Calculated properties

1. Au3In4Sn (P4mm): TPSS (remark: doubtful: it includes the strain energy of another functional's geometry) E$_{form}$ -0.09 eV per atom
2. Al$_6$Ir$_2$Nb (Fmmm, no. 69): MACE-MPA-0 (machine-learned potential) E$_{form}$ -0.53 eV per atom
3. GaNiMgO$_4$ (Imma, no. 74): BEEF-vdW (remark: doubtful: it includes the strain energy of another functional's geometry) E$_{form}$ -1.77 eV per atom
4. Ag$_5$Ta (P$\bar{6}$2m, no. 189): revTPSS (remark: doubtful: it includes the strain energy of another functional's geometry) E$_{form}$ 0.26 eV per atom
5. Hg$_2$PbZn$_3$S$_6$ (P1, no. 1): r2SCAN+SOC (remark: doubtful: it includes the strain energy of another functional's geometry) E$_{form}$ -0.61 eV per atom
6. Cs2Na2NiPdSe4 (Pmm2): r2SCAN meta-GGA E$_{form}$ -0.87 eV per atom
7. PdCs$_2$TeO$_6$ (P$\bar{3}$m1, no. 164): HSE06 hybrid DFT E$_{form}$ -1.13 eV per atom
8. CsBrF$_2$ (R$\bar{3}$m, no. 166): SevenNet-l3i5 (machine-learned potential) (remark: doubtful: it relaxed to a cell whose proportions differ from the given one's by over 8%) E$_{form}$ -1.78 eV per atom